HSE06 predicts that a Ga dangling bond (backed by three N) with added O near the interface of SiO2 on the polar faces of Al0.25Ga0.75N (0.6 Å into the Al0.25Ga0.75N from interface 1, the metal face, (0001), of Al0.25Ga0.75N against SiO2) (remark: one site in one model; the passivant also bonds to other atoms) has a net spin magnetic moment in charge state 0 of 1 μ_B, a nearest-neighbor distance of the O atom, to Al, charge state 0 of 1.886 angstrom, a partial charge of the oxygen atom from intrinsic atomic orbitals, charge state 0 of -0.57 e and a maximum Hirshfeld spin moment on a single atom (O), charge state 0 of 0.62 μ_B.